| crystal | symmetry | system | theory | remark | surface energy [J/m^2] |
|---|---|---|---|---|---|
| BaSr7Zn8O16 | Pm | (010) surface | r2SCAN | - | 1.26 |
| AlSrLiF6 (LiSAF) | - | (10-10) face | r2SCAN | - | 0.56 |
| Zr9O2N4(01-13) surface | P-3c1 | - | r2SCAN | - | 2.07 |
| Ge7Si9(001) surface | P1 | - | r2SCAN | - | 1.30 |
| lutetium nickel silicide (Lu2NiSi6) | C2/m | (110) face, no spin | r2SCAN | - | 1.61 |
| intermetallic Au7Cd(110) surface | I4/mmm | - | r2SCAN | perhaps lowered by a distortion | 0.94 |
| lanthanum iridium silicide (LaIr2Si2) | I4/mmm | (001) face, another cut | r2SCAN+rVV10 | - | 1.72 |
| Ag8InAl6MoF32 | P-1 | (221) surface | r2SCAN | - | 0.51 |
| ScHfOs2 | Fm-3m | (111) surface | r2SCAN | - | 2.83 |
| Cs2GeCl4 | Pnma | (103) surface | r2SCAN+rVV10 | - | 0.20 |
| strontium aluminum sulfide (Sr2Al2S5) | C2/c | (100) face | r2SCAN | - | 0.38 |
| intermetallic YPd4Cu6Au2(013) surface | Immm | - | r2SCAN | - | 1.48 |
| Sb7Te(10-11) surface | R-3m | - | r2SCAN+rVV10 | - | 0.36 |
| intermetallic HfNi7(100) surface | Fm-3m | - | r2SCAN | - | 2.32 |
| beryllium antimonide (BeSb2) | C2/c | (11-1) face | r2SCAN+rVV10 | - | 0.66 |
| YBiO3 | R3c | (11-23) surface | r2SCAN | perhaps lowered by a distortion | 0.94 |
| manganese cobalt boride (MnCo3B4) | Pm | (210) face | r2SCAN | - | 2.04 |
| Cu3TmI3Cl3(10-11) surface | P-31m | - | r2SCAN | - | 0.18 |
| scandium aluminum carbide (ScAl3C3) | P63/mmc | (20-21) face | r2SCAN | may be polar | 2.17 |
| intermetallic CoAl3(10-11) surface | P63/mmc | no spin | r2SCAN | - | 1.69 |
| W3Mg4TeO16(11-1) surface | P2 | - | r2SCAN | - | 1.02 |
| copper mercury indium sulfide (Cu2HgIn2S5) | Cm | (100) face | r2SCAN | - | 0.52 |
| bixbyite La2O3(110) surface | - | - | r2SCAN | - | 0.92 |
| barium platinum germanide (Ba2PtGe3) | P-62m | (10-10) face | r2SCAN+rVV10 | - | 0.64 |